Compound & Symmetry & observed & Method & Result \\
\hline
TiRh & P4/mmm & TiRh (phase not stated): formation enthalpy -143 kJ/mol, or -0.741 eV/atom (calorimetry at 1400 K, high-temperature mixing calorimetry) & OFR2 & E$_{form}$ -0.75 eV per atom \\
YAG (YAG) & No. 230 & - & r²SCAN+D3 & highest zone-centre mode frequency (LO/TO splitting included) 876 cm⁻¹ \\